DFT results

| formula | symmetry | system | method | number of vacant Al sites left | number of vacant As sites left | number of atoms left out of place (interstitial, shifted or on another element's site) | number of atoms that took a like atom's site | final distance of the struck atom from its site [Å] |
|---|---|---|---|---|---|---|---|---|
| cubic aluminium arsenide | F-43m, #216 | lattice As atom given an initial recoil energy, single 32.6 eV recoil event in a 144-atom cell at 0 K, 4-fold Al coordination, launched ~3° from [110] and 33° from the vector to a bonded neighbour, initial line of flight passing 0.2 Å from the As atom 4.0 Å ahead | r²SCAN molecular dynamics | 1 | 0.00 | 1 | 1 | 0.2 |